DFT results

compound; space group; method; result
KTl2AuO2; Pnnm; r2SCAN+rVV10; "gold electric field gradient (V_zz) -47.8 ×10²¹ V/m²; asymmetry parameter of the electric field gradient at Au 0.16; magnitude of the Au quadrupole coupling constant 632 MHz; highest Au NQR frequency 317 MHz"
Cu2HgSnS4; Pmn21; r²SCAN; "mercury electric field gradient (V_zz) -2.53 ×10²¹ V/m²; asymmetry parameter of the electric field gradient at Hg 0.62"
K2HgBrCl3; R-3m; r2SCAN+rVV10; "mercury electric field gradient (V_zz) 0.95 ×10²¹ V/m²; asymmetry parameter of the electric field gradient at Hg 0.00; magnitude of the Hg quadrupole coupling constant 8.87 MHz; highest Hg NQR frequency 4.44 MHz"
CaAuIn2; Cmcm; r²SCAN; "gold electric field gradient (V_zz) -6.36 ×10²¹ V/m²; asymmetry parameter of the electric field gradient at Au 0.48"
Cs5PtSb2; R-3m; r2SCAN+rVV10; "platinum electric field gradient (V_zz) -35.7 ×10²¹ V/m²; asymmetry parameter of the electric field gradient at Pt 0.00"
Y2IrPd; P4/mmm; r²SCAN; "iridium electric field gradient (V_zz) 4.79 ×10²¹ V/m²; asymmetry parameter of the electric field gradient at Ir 0.00; magnitude of the Ir quadrupole coupling constant 94.5 MHz; highest Ir NQR frequency 47.3 MHz"
Y2ZrRhPt2Zn3; Amm2; r²SCAN; yttrium electric field gradient (V_zz) -1.86 ×10²¹ V/m²
LaNiIrAl5; Imm2; r²SCAN; "iridium electric field gradient (V_zz) 2.99 ×10²¹ V/m²; asymmetry parameter of the electric field gradient at Ir 0.20; magnitude of the Ir quadrupole coupling constant 59.1 MHz; highest Ir NQR frequency 29.7 MHz"
La2AuZn; Pmma; r²SCAN; "gold electric field gradient (V_zz) -4.60 ×10²¹ V/m²; asymmetry parameter of the electric field gradient at Au 0.33; magnitude of the Au quadrupole coupling constant 60.9 MHz; highest Au NQR frequency 31.0 MHz"
Pd4AuBi2; C2/m; r²SCAN; "gold electric field gradient (V_zz) 10.0 ×10²¹ V/m²; asymmetry parameter of the electric field gradient at Au 0.92; magnitude of the Au quadrupole coupling constant 132 MHz; highest Au NQR frequency 74.9 MHz"
NaHgPaCl6; P-31c; r2SCAN+rVV10; "mercury electric field gradient (V_zz) -1.78 ×10²¹ V/m²; asymmetry parameter of the electric field gradient at Hg 0.00"
Hf2AuAl; P4/mmm; r²SCAN; "hafnium electric field gradient (V_zz) 8.64 ×10²¹ V/m²; magnitude of the Hf quadrupole coupling constant 704 MHz; highest Hf NQR frequency 151 MHz; gold electric field gradient (V_zz) -17.7 ×10²¹ V/m²; asymmetry parameter of the electric field gradient at Au 0.00"
CaPtIn3; I4mm; r²SCAN; "platinum electric field gradient (V_zz) -12.5 ×10²¹ V/m²; asymmetry parameter of the electric field gradient at Pt 0.00"
Ca3Ni7Pt2; R-3m; r²SCAN; "platinum electric field gradient (V_zz) -8.07 ×10²¹ V/m²; asymmetry parameter of the electric field gradient at Pt 0.00"
Ba2Sr2Au3; I213; r²SCAN; "gold electric field gradient (V_zz) 17.7 ×10²¹ V/m²; asymmetry parameter of the electric field gradient at Au 0.95; magnitude of the Au quadrupole coupling constant 235 MHz; highest Au NQR frequency 134 MHz"
PtTe; R-3m; r2SCAN+rVV10; "platinum electric field gradient (V_zz) 2.98 ×10²¹ V/m²; asymmetry parameter of the electric field gradient at Pt 0.00"